r2SCAN meta-GGA predicts that the Σ3 (111)[1-10] symmetric tilt grain boundary in fcc Ag (pulled along its normal at 0 K with the lateral lattice held, 12-site bicrystal 2.9 Å across at its narrowest with boundaries 14 Å apart, 450 eV cutoff) has a σ̄_lat at peak normal stress, tension positive of 6.2 GPa and a tangential stress on the boundary plane at the peak normal stress of 0.0 GPa.